crystal & space group & system & theory & remark & result \\
\hline
Cu3Ni & #47 & - & PBE & - & near-Fermi-level density of states (DOS, window half-width ≈ 0.2 eV) 0.508 states/eV per atom; average band velocity magnitude at E_F 4.803 10⁵ m/s \\
VInNAs & #160 & - & LAK & doubtful & near-Fermi-level density of states (DOS, window half-width ≈ 0.2 eV) 0.686 states/eV per atom; average band velocity magnitude at E_F 4.272 10⁵ m/s \\
hcp Mg & P63/mmc & - & r2SCAN & - & near-Fermi-level density of states (DOS, window half-width ≈ 0.2 eV) 0.388 states/eV per atom \\
AlAgLi2 & #216 & - & LDA (VWN) & - & near-Fermi-level density of states (DOS, window half-width ≈ 0.2 eV) 0.323 states/eV per atom; average band velocity magnitude at E_F 9.931 10⁵ m/s \\
Mo2RuCu & P4mm & - & PBEsol & - & near-Fermi-level density of states (DOS, window half-width ≈ 0.2 eV) 1.012 states/eV per atom; average band velocity magnitude at E_F 2.589 10⁵ m/s; VRH shear modulus G 63.06 GPa; Young's modulus E in the Hill approximation 175.2 GPa; single-crystal elastic constant C11 316.6 GPa; single-crystal elastic constant C12 262.7 GPa \\
rock-salt ScAs & Fm-3m & at 4 GPa & PBEsol & - & near-Fermi-level density of states (DOS, window half-width ≈ 0.2 eV) 0.138 states/eV per atom; direction-averaged Drude plasma frequency 3.295 eV; mean ρ_0 × λ over crystal directions 34.88 10⁻¹⁶ Ω m² \\
BiAu2 & #227 & under 6 GPa pressure & r2SCAN+D3(BJ) & - & near-Fermi-level density of states (DOS, window half-width ≈ 0.2 eV) 0.217 states/eV per atom \\
hcp Li & P63/mmc & - & r2SCAN & - & near-Fermi-level density of states (DOS, window half-width ≈ 0.2 eV) 0.452 states/eV per atom; average band velocity magnitude at E_F 8.432 10⁵ m/s \\
CuAl & #123 & - & r2SCAN & - & near-Fermi-level density of states (DOS, window half-width ≈ 0.2 eV) 0.271 states/eV per atom; direction-averaged Drude plasma frequency 7.712 eV; ω_p (basal plane) 7.187 eV; intraband plasma frequency ω_p (E ∥ c) 8.666 eV; mean ρ_0 × λ over crystal directions 9.152 10⁻¹⁶ Ω m²; ρλ figure of merit for basal-plane transport 10.43 10⁻¹⁶ Ω m² \\
AlB2-type YB2 & P6/mmm & +1.5% biaxial strain in the (10-10) plane & WC & - & near-Fermi-level density of states (DOS, window half-width ≈ 0.2 eV) 0.339 states/eV per atom; average band velocity magnitude at E_F 5.965 10⁵ m/s; E(ε) − E(0) 6.679 meV atom⁻¹; average of the two in-plane principal stresses (tension taken as positive) 5.989 GPa \\
AlNaSi & #129 & - & PBEsol & - & near-Fermi-level density of states (DOS, window half-width ≈ 0.2 eV) 0.143 states/eV per atom; direction-averaged Drude plasma frequency 1.998 eV; ω_p (basal plane) 2.430 eV; intraband plasma frequency ω_p (E ∥ c) 0.415 eV; mean ρ_0 × λ over crystal directions 56.82 10⁻¹⁶ Ω m²; ρλ figure of merit for basal-plane transport 38.99 10⁻¹⁶ Ω m² \\
L12 Pt3In & Pm-3m & - & AM05 & - & near-Fermi-level density of states (DOS, window half-width ≈ 0.2 eV) 0.743 states/eV per atom; average band velocity magnitude at E_F 3.893 10⁵ m/s \\
rhombohedral Sb & R-3m & - & WC & doubtful & near-Fermi-level density of states (DOS, window half-width ≈ 0.2 eV) 0.085 states/eV per atom \\
α-tungsten carbide & - & -1.2% [0001] uniaxial strain & PBEsol & - & near-Fermi-level density of states (DOS, window half-width ≈ 0.2 eV) 0.152 states/eV per atom; average band velocity magnitude at E_F 5.387 10⁵ m/s; direction-averaged Drude plasma frequency 3.451 eV; ω_p (basal plane) 3.609 eV; intraband plasma frequency ω_p (E ∥ c) 3.112 eV; mean ρ_0 × λ over crystal directions 23.26 10⁻¹⁶ Ω m² \\
diamond cubic tin & - & under 0.5 GPa pressure & r2SCAN & - & near-Fermi-level density of states (DOS, window half-width ≈ 0.2 eV) 0.027 states/eV per atom \\
B2 RhAl & Pm-3m & - & r2SCAN & - & near-Fermi-level density of states (DOS, window half-width ≈ 0.2 eV) 0.237 states/eV per atom; average band velocity magnitude at E_F 5.634 10⁵ m/s; direction-averaged Drude plasma frequency 4.988 eV; mean ρ_0 × λ over crystal directions 17.31 10⁻¹⁶ Ω m² \\
CsCl-type YMg & - & +2.4% strain along [110], no Poisson relaxation & PBE & - & near-Fermi-level density of states (DOS, window half-width ≈ 0.2 eV) 1.247 states/eV per atom; average band velocity magnitude at E_F 2.933 10⁵ m/s \\
HfZrTi2N4 & P4mm & - & PBE & - & near-Fermi-level density of states (DOS, window half-width ≈ 0.2 eV) 0.403 states/eV per atom \\
Nb2Si2C3 & #139 & - & PBE & - & near-Fermi-level density of states (DOS, window half-width ≈ 0.2 eV) 0.506 states/eV per atom \\
Al5Pt & #123 & - & vdW-DF-C09 & - & near-Fermi-level density of states (DOS, window half-width ≈ 0.2 eV) 0.391 states/eV per atom \\
InAu2Sb & P-6m2 & - & PBEsol & - & near-Fermi-level density of states (DOS, window half-width ≈ 0.2 eV) 0.334 states/eV per atom; average band velocity magnitude at E_F 9.601 10⁵ m/s; direction-averaged Drude plasma frequency 6.416 eV; ω_p (basal plane) 6.730 eV; intraband plasma frequency ω_p (E ∥ c) 5.739 eV; mean ρ_0 × λ over crystal directions 12.60 10⁻¹⁶ Ω m² \\
CdCsH3 & #221 & - & r2SCAN & - & near-Fermi-level density of states (DOS, window half-width ≈ 0.2 eV) 0.052 states/eV per atom \\
LiNi2Si & Fm-3m & - & r2SCAN+rVV10 & - & near-Fermi-level density of states (DOS, window half-width ≈ 0.2 eV) 0.567 states/eV per atom; average band velocity magnitude at E_F 5.189 10⁵ m/s \\
Nb2Ti & #164 & at the lattice parameters of TiW2 & PBE & - & near-Fermi-level density of states (DOS, window half-width ≈ 0.2 eV) 1.326 states/eV per atom; average band velocity magnitude at E_F 2.897 10⁵ m/s \\